First-principles data

HfZr2S2Se4 in P3m1, +1.5% biaxial strain in the (0001) plane by rev-vdW-DF2 → computed band gap 0.40 eV
Nb2Mn3Sn in R-3m, on the lattice of Nb2Mn3Ge by BLYP → density of electronic states g(E) within roughly 0.2 eV on either side of the Fermi level 1.036 states/eV per atom, degree of spin polarisation around EF 54.16 %, maximum local spin moment 1.225 μ_B